Task: estimate the LAK on r2SCAN geometries result for a Zn atom (bonded to 4 O; 3.84 Å from the defect) at an O vacancy holding two H (charge +2; as one H on metal and a hydroxyl; the missing O was bonded to 2 In and 1 Ga; nearest metals Ga at 1.7 Å, In at 2.0 Å, In at 2.4 Å, Ga at 3.3 Å and Zn at 3.8 Å) in a-InGaZnO$_4$ (low density, 4.75 g/cc) (remark: such values missed their lab check; a learned potential made the glass).
Answer: zinc-67 quadrupolar coupling C_Q -28.7 MHz